Simulation summary

LDA run on Ni (space group Fm-3m), (001) surface, 5.2 Å film finished: net magnetization = 0.71 μB per atom
PBE run on BaMnGe (space group P4/nmm), (100) surface, 7.9 Å film (remark: doubtful: this method may have relaxed the cell to another structure than the given one) finished: net magnetization = 0.63 μB per atom
HSE06 run on ZnCdCu2F8 (space group #97) finished: net magnetization = 0.17 μB per atom
PBE run on CoFe (space group #166), (10-10) surface plane, 5.7 Å thin film finished: net magnetization = 2.18 μB per atom